DFT results

4H-SiC [P6_3mc], Ag substitutional on Si (Ag(Si)), 4H polytype, charge -2, spin 1/2, on the hexagonal site of Si, about C1 symmetry, nucleus: Si with 4 C at 1.84 to 1.90 Å, 1.84 Å from the atom with the most spin by DD-PBE0 on HSE06 geometries => site spin magnetisation (Voronoi-cell integration) 0.016 electrons
ZrHfO4 [Pc], Mg–Ti complex (Mg(Hf)–Ti(Hf)), polar orthorhombic phase, Hf and Zr in alternate (001) planes, charge -1, spin 1/2, about C1 symmetry, nucleus: Ti with 7 O at 1.78 to 2.57 Å, part of the defect, 3.8 Å from the atom with the most spin by DD-PBE0 on HSE06 geometries (remark: this charge is never the stable one) => site spin magnetisation (Voronoi-cell integration) 0.000 electrons
diamond cubic Si [Fd-3m], Pt–S complex (Pt(Si)–S(Si)), charge +1, spin 1/2, about C1 symmetry, nucleus: Si with 1 Pt at 2.33 Å and 3 Si at 2.34 to 2.41 Å, 2.33 Å from the atom with the most spin by DFT-HSE06 => site spin magnetisation (Voronoi-cell integration) 0.077 electrons, integrated s spin density inside the atomic PAW sphere 0.004 electrons, l = 1 component of the spin population in the atom's PAW sphere 0.020 electrons, d-projected spin magnetization within the atom's PAW sphere 0.004 electrons
zinc-blende SiGe [F-43m], interstitial Mn, an ordered alloy, charge 0, spin 3/2, about C3v symmetry, nucleus: Ge with 4 Si at 2.40 to 2.48 Å and 1 Mn at 2.77 Å, 2.77 Å from the atom with the most spin, mean of 3 alike by PBEsol on HSE06 geometries (remark: the ground state is unsure) => site spin magnetisation (Voronoi-cell integration) 0.016 electrons
m-HfO2, Ca–N complex (Ca(Hf)–N(O)), charge -2, spin 1/2, on the O site with 4 Hf at a mean 2.20 Å, about C1 symmetry, nucleus: Hf with 6 O at 2.08 to 2.24 Å and 1 N at 2.19 Å, 2.19 Å from the atom with the most spin by DD-PBE0 on HSE06 geometries => site spin magnetisation (Voronoi-cell integration) -0.006 electrons
zircon-type HfSiO4, P–Ti complex (P(Si)–Ti(Hf)), charge 0, spin 1/2, about C2v symmetry, nucleus: O with 1 Si at 1.62 Å, 1 Hf at 2.10 Å and 1 Ti at 2.14 Å, 2.14 Å from the atom with the most spin, mean of 2 alike by r2SCAN on HSE06 geometries => site spin magnetisation (Voronoi-cell integration) 0.008 electrons
A-type La2O3, N–Sr complex (N(O)–Sr(La)), charge +3, spin 1/2, on the O site with 4 La at a mean 2.39 Å, about C1 symmetry, nucleus: La with 6 O at 2.36 to 2.60 Å and 1 N at 2.68 Å, 2.68 Å from the atom with the most spin, mean of 2 alike by PBEsol on HSE06 geometries => site spin magnetisation (Voronoi-cell integration) 0.005 electrons
h-BN [P6_3/mmc], Be–C complex (Be(B)–C(B)), at the measured lattice, charge -1, spin 1/2, about Cs symmetry, nucleus: C with 3 N at 1.36 to 1.42 Å, part of the defect and with the most spin by r2SCAN on HSE06 geometries => site spin magnetisation (Voronoi-cell integration) 0.508 electrons